{"compound": "tetragonal CuAuZn2", "space_group": "I-4m2, no. 119", "method": "DFT-r2SCAN", "resistivity–mean free path product along the worst axis [×10⁻¹⁶ Ω m²]": 13.8}